With r2SCAN, we obtain for Ca2AuCu in Amm2 an electron-phonon coupling strength λ of 0.248 and an electron mean free path at 300 K of 13.13 nm.
Calculations on ScInZr2C4 in Cmmm (on the lattice of ScInZr2N4) with r2SCAN yield an electron-phonon coupling strength λ of 0.427 and an electron mean free path at 300 K of 6.159 nm.